1. a-InGaZnO (In:Ga:Zn = 2:3:1), O atom (bonded to 3 In and 1 Ga; 3.01 Å from the defect) at an O vacancy (charge 0; the missing O was bonded to 2 In and 2 Ga; nearest metals Ga at 1.7 Å, In at 1.9 Å, Ga at 2.6 Å, In at 2.7 Å and Ga at 3.6 Å): DFT (r2SCAN) (remark: not checked against measurements; a learned potential made the glass; with the core hole its sign may differ) O 1s binding energy shift in the initial-state approximation, relative to the O mean in the pristine film 0.66 eV, initial-state chemical shift of the O 1s XPS binding energy from the same atom's defect-free value 0.17 eV
2. amorphous In-Ga oxide (In:Ga = 1:5), O atom (neighbours Ga at 1.90 Å (which has 4 O), Ga at 1.98 Å (4 O), Ga at 2.01 Å (4 O); 1.87 Å from the defect) at an O vacancy (charge +2; the missing O was bonded to 3 Ga; nearest metals Ga at 1.8 Å, Ga at 1.9 Å, Ga at 3.3 Å, Ga at 3.5 Å and Ga at 3.6 Å): DFT (r2SCAN) (remark: not checked against measurements; a learned potential made the glass; includes a lasting rearrangement of the glass; without the cell's charged background, about 0.2 eV higher per unit of positive charge; with the core hole its sign may differ) O 1s binding energy shift in the initial-state approximation, relative to the O mean in the pristine film 1.08 eV, initial-state chemical shift of the O 1s XPS binding energy from the same atom's defect-free value 1.28 eV
3. a-InGaZnO (In:Ga:Zn = 4:1:1), O atom (bonded to 4 In; 3.83 Å from the defect) at interstitial H (charge -1; as H on metal; nearest metals In at 1.8 Å, Zn at 2.0 Å, In at 2.6 Å, Ga at 3.0 Å and Ga at 3.2 Å): DFT (r2SCAN) (remark: not checked against measurements; a learned potential made the glass; usually not the lowest form at this charge; without the cell's charged background, about 0.2 eV higher per unit of positive charge; with the core hole its sign may differ) O 1s binding energy shift in the initial-state approximation, relative to the O mean in the pristine film -0.06 eV, initial-state chemical shift of the O 1s XPS binding energy from the same atom's defect-free value 0.10 eV
4. a-GaZnO (Ga:Zn = 2:1), O atom (bonded to 2 Ga and 1 Zn; 2.95 Å from the defect) at an O vacancy holding two H (charge 0; as two H on metals; the missing O was bonded to 2 Ga and 1 Zn; nearest metals Ga at 1.7 Å, Ga at 1.9 Å, Zn at 2.0 Å, Zn at 3.0 Å and Ga at 3.1 Å): DFT (r2SCAN) (remark: not checked against measurements; a learned potential made the glass; with the core hole its sign may differ) O 1s binding energy shift in the initial-state approximation, relative to the O mean in the pristine film -0.04 eV, initial-state chemical shift of the O 1s XPS binding energy from the same atom's defect-free value 0.02 eV
5. a-InZnO (In:Zn = 2:1), O atom (bonded to 4 In; 3.86 Å from the defect) at interstitial H (charge -1; as a hydroxyl; nearest metals Zn at 2.4 Å, In at 2.6 Å, In at 2.7 Å, Zn at 2.8 Å and In at 2.9 Å): DFT (r2SCAN) (remark: not checked against measurements; a learned potential made the glass; it may ionize in a larger cell; metals trap two of the electrons, and in HSE06 such forms are almost never as stable as charge +1; includes a lasting rearrangement of the glass; without the cell's charged background, about 0.2 eV higher per unit of positive charge; with the core hole its sign may differ) O 1s binding energy shift in the initial-state approximation, relative to the O mean in the pristine film -0.33 eV, initial-state chemical shift of the O 1s XPS binding energy from the same atom's defect-free value 0.20 eV
6. a-InGaZnO (In:Ga:Zn = 1:3:2), O atom (bonded to 1 In and 2 Ga; to 1 In, 2 Ga and 1 Zn without the defect; 3.23 Å from the defect) at interstitial H (charge -1; as H on metal; nearest metals In at 1.8 Å, In at 2.3 Å, Ga at 2.4 Å, Ga at 2.7 Å and Ga at 3.1 Å): DFT (r2SCAN) (remark: not checked against measurements; a learned potential made the glass; usually not the lowest form at this charge; includes a lasting rearrangement of the glass; without the cell's charged background, about 0.2 eV higher per unit of positive charge; with the core hole its sign may differ) O 1s binding energy shift in the initial-state approximation, relative to the O mean in the pristine film -0.06 eV, initial-state chemical shift of the O 1s XPS binding energy from the same atom's defect-free value -0.35 eV
7. a-GaZnO (Ga:Zn = 5:1), O atom (bonded to 3 Ga; 2.95 Å from the defect) at an O vacancy with one H 2.2 Å away (charge -1; as H on metal; the missing O was bonded to 2 Ga and 1 Zn; the metals nearest to the vacant site are Ga at 1.6 Å, Ga at 1.7 Å, Zn at 2.4 Å, Ga at 3.0 Å and Ga at 3.1 Å): DFT (r2SCAN) (remark: not checked against measurements; a learned potential made the glass; metals trap two of the electrons; without the cell's charged background, about 0.2 eV higher per unit of positive charge; with the core hole its sign may differ) O 1s binding energy shift in the initial-state approximation, relative to the O mean in the pristine film -0.39 eV, initial-state chemical shift of the O 1s XPS binding energy from the same atom's defect-free value -0.07 eV
8. InGaZnO4 (amorphous, low density, 5.53 g/cm³), O atom (bonded to 2 In and 2 Zn; 3.59 Å from the defect) at interstitial H (charge +1; as a hydroxyl; nearest metals In at 2.7 Å, In at 2.8 Å, In at 3.0 Å, Ga at 3.2 Å and Ga at 3.3 Å): DFT (r2SCAN) (remark: not checked against measurements; a learned potential made the glass; includes a lasting rearrangement of the glass; without the cell's charged background, about 0.2 eV higher per unit of positive charge; with the core hole its sign may differ) O 1s binding energy shift in the initial-state approximation, relative to the O mean in the pristine film -0.22 eV, initial-state chemical shift of the O 1s XPS binding energy from the same atom's defect-free value -0.04 eV
9. a-InGaZnO (In:Ga:Zn = 5:1:3), O atom (bonded to 2 Ga and 1 Zn; 3.56 Å from the defect) at an O vacancy (charge 0; the missing O was bonded to 2 In, 1 Ga and 1 Zn; nearest metals In at 1.7 Å, In at 1.9 Å, Zn at 2.6 Å, Ga at 3.2 Å and Ga at 3.3 Å): DFT (r2SCAN) (remark: not checked against measurements; a learned potential made the glass; with the core hole its sign may differ) O 1s binding energy shift in the initial-state approximation, relative to the O mean in the pristine film 0.69 eV, initial-state chemical shift of the O 1s XPS binding energy from the same atom's defect-free value -0.02 eV
10. a-InZnO (In:Zn = 1:5), O atom (bonded to 2 In and 2 Zn; 3.73 Å from the defect) at interstitial H (charge -1; as a hydroxyl; nearest metals Zn at 2.5 Å, Zn at 2.5 Å, Zn at 2.6 Å, Zn at 2.7 Å and In at 2.9 Å): DFT (r2SCAN) (remark: not checked against measurements; a learned potential made the glass; it may ionize in a larger cell; metals trap two of the electrons, and in HSE06 such forms are almost never as stable as charge +1; includes a lasting rearrangement of the glass; without the cell's charged background, about 0.2 eV higher per unit of positive charge; with the core hole its sign may differ) O 1s binding energy shift in the initial-state approximation, relative to the O mean in the pristine film -0.11 eV, initial-state chemical shift of the O 1s XPS binding energy from the same atom's defect-free value 0.08 eV
11. a-InGaZnO (In:Ga:Zn = 3:2:1), O atom (bonded to 3 In; 3.76 Å from the defect) at an O vacancy holding one H (charge -1; as H on metal; the missing O was bonded to 1 In, 2 Ga and 1 Zn; nearest metals Ga at 1.8 Å, In at 1.9 Å, Ga at 2.3 Å, Zn at 2.3 Å and Ga at 3.5 Å): DFT (r2SCAN) (remark: not checked against measurements; a learned potential made the glass; metals trap two of the electrons, and in HSE06 such forms are almost never as stable as charge +1; without the cell's charged background, about 0.2 eV higher per unit of positive charge; with the core hole its sign may differ) O 1s binding energy shift in the initial-state approximation, relative to the O mean in the pristine film -0.19 eV, initial-state chemical shift of the O 1s XPS binding energy from the same atom's defect-free value -0.24 eV
12. a-GaZnO (Ga:Zn = 1:5), O atom (bonded to 1 Ga and 3 Zn; 2.56 Å from the defect) at an O vacancy holding two H (charge +2; as one H on metal and a hydroxyl; the missing O was bonded to 1 Ga and 3 Zn; nearest metals Ga at 1.7 Å, Zn at 2.1 Å, Zn at 2.1 Å, Zn at 2.3 Å and Zn at 3.4 Å): DFT (r2SCAN) (remark: not checked against measurements; a learned potential made the glass; without the cell's charged background, about 0.2 eV higher per unit of positive charge; with the core hole its sign may differ) O 1s binding energy shift in the initial-state approximation, relative to the O mean in the pristine film 0.04 eV, initial-state chemical shift of the O 1s XPS binding energy from the same atom's defect-free value 0.21 eV